Computed values

* UFeSe3 in Cmcm: PET-OMat-S (machine-learned potential) average volume per atom 19.3 Å³/atom